Relaxed structures from a DFT study of Si on B's site next to Si on B's site in BN (F-43m)

They can include metastable forms, forms that only their symmetry keeps from distorting, and reference structures, such as a clean host or a free molecule. Many lattices were held, and may come from another functional. Learned potentials proposed many of the starting structures, and made any amorphous part.

A supercell with the defect (106 B, 108 N and 2 Si atoms), relaxed in r2SCAN:
216
Lattice="0 10.8294 0 -10.8294 0 0 0 0 10.8294" pbc="T T T"
B -7.212 0 0
B -9.002 1.824 0.019
B -5.421 1.809 0.003
B -1.942 1.83 0.024
B -7.204 3.624 0.009
B -3.636 3.632 0.001
B -10.822 3.665 0.029
B -9.015 5.427 0.007
B -5.414 5.421 0.001
B -1.811 5.42 0.002
B -7.205 7.21 -0.001
B -3.616 7.216 0.001
B -0.001 7.216 0.001
B -5.421 9.018 0.001
B -3.64 10.821 0.008
N -6.316 0.903 0.908
N -2.762 0.905 0.94
N -8.089 2.729 0.924
N -4.525 2.715 0.91
N -0.907 2.706 0.9
N -9.924 4.54 0.929
N -6.31 4.523 0.909
N -2.713 4.518 0.906
N -8.116 6.32 0.908
N -4.512 6.318 0.905
N -0.905 6.319 0.906
N -9.924 8.111 0.907
N -6.316 8.118 0.905
N -2.716 8.116 0.903
N -8.119 9.923 0.906
N -4.525 9.921 0.908
N -0.928 9.904 0.925
N -9.84 0.977 1.056
B -5.421 -0.001 1.811
B -1.824 0.003 1.819
B -7.204 1.815 1.818
B -3.636 1.807 1.826
B -9.013 3.625 1.819
B -5.415 3.617 1.811
B -1.81 3.614 1.808
B -10.828 5.426 1.818
B -7.215 5.419 1.81
B -3.611 5.418 1.808
B -9.022 7.217 1.811
B -5.413 7.22 1.807
B -1.807 7.219 1.807
B -7.216 9.022 1.807
B -3.615 9.022 1.807
B 0 9.016 1.813
B -8.991 0.005 1.863
B -10.821 1.834 1.859
N -8.093 0.905 2.737
N -4.525 0.903 2.719
N -0.908 0.907 2.718
N -9.924 2.734 2.734
N -6.31 2.714 2.718
N -2.713 2.711 2.712
N -8.116 4.521 2.716
N -4.511 4.516 2.711
N -0.905 4.517 2.711
N -9.926 6.321 2.715
N -6.314 6.319 2.71
N -2.708 6.318 2.709
N -8.12 8.12 2.709
N -4.512 8.12 2.709
N -0.903 8.118 2.711
N -9.924 9.923 2.718
N -6.316 9.924 2.711
N -2.716 9.926 2.713
B -7.205 0.001 3.619
B -3.616 -0.001 3.613
B -9.016 1.812 3.621
B -5.414 1.807 3.615
B -1.811 1.808 3.615
B -10.828 3.623 3.621
B -7.215 3.615 3.614
B -3.611 3.614 3.612
B -9.022 5.419 3.614
B -5.413 5.417 3.611
B -1.807 5.417 3.611
B -7.217 7.219 3.61
B -3.61 7.219 3.61
B 0 7.218 3.612
B -9.022 9.018 3.612
B -5.413 9.022 3.609
B -1.807 9.022 3.61
B -0.001 10.828 3.614
N -9.925 0.902 4.512
N -6.307 0.902 4.512
N -2.713 0.902 4.512
N -8.116 2.713 4.515
N -4.513 2.711 4.513
N -0.905 2.711 4.514
N -9.926 4.52 4.516
N -6.314 4.515 4.514
N -2.708 4.515 4.513
N -8.119 6.317 4.512
N -4.511 6.317 4.512
N -0.904 6.317 4.512
N -9.926 8.114 4.508
N -6.314 8.119 4.51
N -2.708 8.12 4.511
N -8.116 9.921 4.509
N -4.512 9.924 4.511
N -0.905 9.923 4.51
B -7.205 1.805 5.404
B -3.616 1.806 5.41
B -0.001 1.806 5.41
B -9.022 3.617 5.412
B -5.413 3.613 5.414
B -1.807 3.612 5.414
B -7.217 5.416 5.414
B -3.61 5.415 5.414
B 0 5.417 5.412
B -9.022 7.215 5.41
B -5.413 7.218 5.412
B -1.807 7.218 5.412
B -10.828 9.011 5.403
B -7.215 9.02 5.41
B -3.611 9.021 5.411
B -9.015 10.822 5.402
B -5.414 10.828 5.408
B -1.811 10.827 5.409
N -8.093 0.9 6.287
N -4.525 0.902 6.304
N -0.908 0.898 6.306
N -9.924 2.712 6.306
N -6.316 2.711 6.313
N -2.716 2.709 6.31
N -8.12 4.514 6.315
N -4.512 4.514 6.315
N -0.903 4.517 6.312
N -9.926 6.313 6.309
N -6.314 6.315 6.314
N -2.708 6.316 6.315
N -8.116 8.113 6.308
N -4.511 8.118 6.313
N -0.905 8.118 6.312
N -9.924 9.9 6.289
N -6.31 9.921 6.306
N -2.713 9.924 6.311
B -8.991 1.8 7.16
B -5.421 1.806 7.213
B -1.824 1.803 7.204
B -7.217 3.613 7.216
B -3.615 3.613 7.217
B 0 3.618 7.211
B -9.022 5.417 7.212
B -5.413 5.415 7.216
B -1.807 5.416 7.217
B -10.828 7.208 7.206
B -7.215 7.215 7.214
B -3.611 7.217 7.215
B -9.013 9.01 7.204
B -5.415 9.018 7.212
B -1.81 9.021 7.215
B -10.822 10.8 7.164
B -7.204 10.82 7.205
B -3.636 10.828 7.197
N -9.841 0.828 7.968
N -6.316 0.901 8.115
N -2.762 0.899 8.084
N -8.119 2.711 8.118
N -4.526 2.713 8.116
N -0.928 2.731 8.099
N -9.924 4.523 8.117
N -6.316 4.516 8.118
N -2.716 4.519 8.12
N -8.116 6.314 8.116
N -4.513 6.316 8.118
N -0.905 6.315 8.118
N -9.924 8.095 8.095
N -6.31 8.111 8.115
N -2.713 8.117 8.118
N -8.089 9.905 8.1
N -4.525 9.919 8.114
N -0.907 9.929 8.123
B -7.212 1.805 9.024
B -3.639 1.814 9.015
B -5.421 3.616 9.023
B -1.824 3.625 9.026
B -8.991 3.669 9.029
B -7.205 5.425 9.025
B -3.616 5.419 9.023
B -0.001 5.419 9.023
B -9.015 7.208 9.017
B -5.414 7.214 9.022
B -1.811 7.214 9.021
B -10.822 8.97 8.995
B -7.204 9.011 9.014
B -3.636 9.003 9.022
B -9.002 10.81 9.005
B -5.421 10.826 9.02
B -1.942 10.805 8.999
Si -10.736 1.674 9.155
N -8.102 0.902 9.927
N -4.524 0.902 9.927
N -1.266 0.903 9.926
N -6.316 2.714 9.928
N -2.762 2.745 9.93
N -8.093 4.542 9.929
N -4.525 4.525 9.928
N -0.908 4.523 9.931
N -9.925 6.317 9.927
N -6.307 6.317 9.927
N -2.713 6.317 9.927
N -8.093 8.092 9.924
N -4.525 8.11 9.926
N -0.908 8.111 9.922
N -9.84 9.773 9.852
N -6.316 9.921 9.926
N -2.762 9.889 9.924
N -9.841 2.861 10.001
Si -10.736 0.131 10.699
B -8.991 8.966 10.824
B -1.824 9.01 10.826
